Simulation summary

formula & system & functional & remark & thermodynamic energy threshold E$_{thr}$ at 0 K [eV] \\
\hline
the gas-phase dissociative electron attachment e⁻ + AlOF2 → AlF2 + O⁻ & - & r2SCAN-D4//ωB97X-D3(BJ) & not checked against measurements & 3.07 \\
the gas-phase ion-pair formation e⁻ + MePO3H2 → CH2P(O)(OH)2⁺ (rearranged) + H⁻ + e⁻ & parent molecule: methylphosphonic acid & r2SCAN-D4//ωB97X-D3(BJ) & not checked against measurements & 11.83 \\
dissociative (e,2e) reaction of gas-phase CrH$_2$ leading to neutral CrH and the H⁺ ion & - & CCSD(T)//ωB97X-D3(BJ) & not checked against measurements & 15.74 \\
the gas-phase dissociative ionization e⁻ + CHF2CF2CH2F → CHF2CF2⁺ + CH2F + 2 e⁻ & parent molecule: 1,1,2,2,3-pentafluoropropane & PBE0-D3(BJ)//ωB97X-D3(BJ) & - & 12.77 \\
gas-phase ion-pair formation e⁻ + GaMe2(OSiMe3) → GaMe2⁺ + OSiMe3⁻ + e⁻ & - & r2SCAN-D4//ωB97X-D3(BJ) & not checked against measurements & 7.88 \\
gas-phase dissociative electron attachment e⁻ + PH2(OEt) → PH(OEt)⁻ + H & - & PBE0-D3(BJ)//ωB97X-D3(BJ) & not checked against measurements & 2.43 \\
gas-phase DI process e⁻ + CoCl$_2$(PH$_3$) → 2e⁻ + CoCl$_2$⁺ + PH$_3$ & - & r2SCAN-D4//ωB97X-D3(BJ) & not checked against measurements & 10.75 \\
Co⁻ + SiH$_3$ channel in DEA to Co(SiH$_3$) in the gas phase & - & CCSD(T)//ωB97X-D3(BJ) & not checked against measurements & 1.51 \\
the gas-phase dissociative ionization e⁻ + GeH3F → GeH3⁺ + F + 2 e⁻ & - & ωB97M-V//ωB97X-D3(BJ) & not checked against measurements & 13.22 \\
gas-phase ion-pair formation e⁻ + nBuNH2 → CH3CH2CH2CHNH2⁺ + H⁻ + e⁻ & parent molecule: butylamine & B2GP-PLYP-D3(BJ)//ωB97X-D3(BJ) & not checked against measurements & 8.75 \\
the gas-phase dissociative ionization e⁻ + MoOS → MoS + O⁺ + 2 e⁻ & - & r2SCAN-D4//ωB97X-D3(BJ) & not checked against measurements & 20.12 \\
the gas-phase dissociative ionization e⁻ + AlCl3 → AlCl2 + Cl⁺ + 2 e⁻ & - & r2SCAN-D4//ωB97X-D3(BJ) & not checked against measurements & 17.89 \\